Ti2CN (space group P4/mmm), (110) surface, 6.4 Å film
functional: PBE
density of states N(E) averaged over approximately E$_F$ ± 0.2 eV: 0.313 states/eV per atom

Ba2SrTi3O9 (space group P4mm), neutral Ba vacancy (site 1 of 2), 30-atom cell
functional: PBEsol
mean outward relaxation of the nearest neighbours around the defect: 0.021 Å
maximum displacement of a host atom from its unrelaxed position: 0.103 Å